With DFT-r2SCAN, we obtain for NaBaB9O15 (No. 161) a formation energy from the elements of -2.69 eV/atom.
With DFT-r2SCAN, we obtain for LaPd2GeSb (No. 129) a formation energy from the elements of -0.96 eV/atom.